First-principles data

r²SCAN+rVV10 on r²SCAN geometries run on Cu [Fm3̄m, No. 225], (111) cleavage through a layer of substitutional In on Cu sites, Γ_In = 18.09 nm⁻² (1 per primitive 2D cell), cell charge q = 0, cleaved between atomic planes spaced by 2.06 Å (remark: not checked against measurements) finished: change in the rigid work of separation per In atom (from the pure crystal's) = -0.69 eV, peak traction (in rigid separation, estimated at r2SCAN's peak opening) = 9.07 GPa, relative change in the peak traction (from the pure crystal's, estimated at r2SCAN's peak opening) = -62.3 %